Simulation summary

Q: What does r2SCAN give for Zr3GeO8 in P-43m, #215?
A: The net magnetization is 0.0 μB per atom.

Task: estimate the r2SCAN result for ScTaW2C4 in Pmmn, #59.
Answer: ρ 12.25 g/cm^3, energy relative to competing phases 20 meV/atom, cohesive energy (E_coh) 7.78 eV atom⁻¹ and DOS at EF 0.09 per eV per atom

Task: estimate the r²SCAN+rVV10 result for the (001) surface of BaSb2Te4 in Pnma, #62.
Answer: surface formation energy 0.4 J/m²

Task: estimate the r²SCANh result for LuBiO3 in R3c, #161.
Answer: calculated bandgap energy 4.2 eV

Q: What does r²SCAN+rVV10 give for Sn7Ge24MoTe32 in R3m, #160?
A: The formation energy is -0.1 eV atom⁻¹.

Q: What does r2SCAN give for the (110) surface of RhTa7Nb7ReO40 in Cm, #8 (remark: may be polar)?
A: The surface formation energy is 1.0 J/m².

Q: What does r²SCANh give for Ba6SrPdSn8O24 in Pmm2?
A: The formation energy is -2.3 eV atom⁻¹.

Q: What does r²SCAN+rVV10 give for AcCu3 in P-3, #147?
A: The mean atomic volume is 21 Å³ per atom.

Q: What does the study of adsorption in HSE06 (starting from r²SCAN's structures) give for the (100) surface of BaSc2Te4 in Pnma, #62?
A: The ΔE_ads(CO) at the HSE06 level is -0.54 eV.

Task: estimate the PBEsol result for BaO in P6_3/mmc, #194.
Answer: surface energy weighted by Wulff facet area fractions 0.56 J/m², fractional area of the dominant set of symmetry-equivalent faces on the Wulff polyhedron 51 %, equilibrium crystal shape (ECS) flatness 1, crystal elongation from the Wulff construction 1.13, particle sphericity from the Wulff construction 0.94 and E_form (5 nm NP) -2.502 eV atom⁻¹

Q: What does r2SCAN give for CsSc2Se3 in P-3m1, #164?
A: The γ (most stable face and termination) is 0.35 J/m² and the work function ϕ of the energetically favoured termination of the easiest-to-form crystal face is 1.92 eV.

Q: What does r2SCAN give for Mg5TeSe3S in P1?
A: The mean atomic volume is 27 Å³ per atom.

Task: estimate the r2SCAN result for the (010) surface of VRu3Ir2 in P1, #1.
Answer: surface formation energy 3.0 J/m²

Q: What does r2SCAN give for the (001) surface of Ni2Pt2Zn3Ge in P4/mmm, #123 (no spin)?
A: The vacuum work function is 4.7 eV.

Q: What does HSE06 give for Li2MgC3 in P-4n2, #118?
A: The calculated bandgap energy is 2.2 eV.

Q: What does r²SCAN+rVV10 give for B4AsP3 in Pmn2_1, #31?
A: The net magnetization is 0.0 μB per atom.

Task: estimate the r2SCAN result for CoScTe in F-43m.
Answer: bulk modulus B 121 GPa

Task: estimate the r²SCAN+U result for FeVSi2O6 in Pna21.
Answer: energy of the lowest non-ferromagnetic order relative to the ferromagnetic state -68 meV per magnetic atom

Task: estimate the r²SCAN+U+rVV10 result for the (010) surface of La2Cu2O5 in Cmcm, #63.
Answer: surface formation energy 0.6 J/m²

Q: What does r²SCAN+rVV10 give for the (110) surface of Tl2CdTiTe4 in I-42m, #121?
A: The VBM depth below vacuum is 5.0 eV.

Task: estimate the r²SCAN (on a learned potential's structures, which DFT didn't relax again where its forces were small, with any size correction from that potential's own relaxations) result for Nb6Si2O11 in P-3m1, #164 (ion: Cu, by: interstitial, directions: 1).
Answer: migration energy Em of Cu_i along the easiest route 3.64 eV

Q: What does r²SCAN+rVV10 give for CsTh2As2P in P3m1?
A: The formation energy is -1.3 eV atom⁻¹.

Task: estimate the r2SCAN result for SrBe2As2 in Pnma, #62.
Answer: calculated bandgap energy 0.7 eV

Q: What does HSE06 give for CuAlTe2 in Pna2_1, #33?
A: The calculated bandgap energy is 2.1 eV.
In experiments on CuAlTe2 (I-42d), the band gap is 2.06 eV.